Simulation summary

With DFT-PBEsol, we obtain for neutral V_Ag (site 5 of 7) in PtPdAg14 [Amm2, orthorhombic] (32-atom host supercell, chemical potentials taken from the elemental phases) a formation energy E_f of 1.29 eV.
Calculations on neutral V_Al (site 3 of 4) in ordered Ga0.125Al0.875P [P-42m, tetragonal] (64-atom host supercell, chemical potentials taken from the elemental phases) with PET-OMat-S (machine-learned potential) yield a formation energy E_f of 5.04 eV.
With DFT-PBEsol, we obtain for neutral Zr_Lu (site 1 of 2) in Lu4Zr3O12 [P-1, triclinic] (38-atom host supercell, chemical potentials taken from the elemental phases) a formation energy E_f of 1.88 eV.
With DFT (LDA), we obtain for neutral V_S (site 3 of 3) in Zn6S5Te [C2, monoclinic] (36-atom host supercell, chemical potentials taken from the elemental phases) (remark: doubtful: it includes the strain energy of another functional's geometry) a formation energy E_f of 3.91 eV.